1. cleavage of the Si–Si bond in the Si cluster model SiH2F-SiH3 by aqueous OH⁻, 3 further explicit waters, etchant at 1 mol/L, associative path: B3LYP-D4/C-PCM (remark: this method missed its lab check; rough, as its top isn't a saddle) ΔG at 25 °C from the lower to the upper of the two points defining the ωB97M-V barrier 33.8 kJ mol⁻¹